Simulation summary

Within PET-OMAD-S (machine-learned potential), Ga6P5As (Cm) is found to have a bulk modulus of 75 GPa.
AlC2InTi4 (P-6m2, No. 187) (-3% equibiaxial strain in (0001)) was studied in PET-OMAD-S (machine-learned potential), where its volume equals 13.5 Å³/atom.
Within GFN1-xTB (tight binding), B5GaN4P2 (Amm2, No. 38) (under 4.5 GPa pressure) is found to have a volume of 10.5 Å³/atom.
Within TPSS, a 2D sheet of aurous bromide (+3% in-plane uniaxial strain perpendicular to the shortest lattice vector) is found to have an electron affinity of 3.28 eV.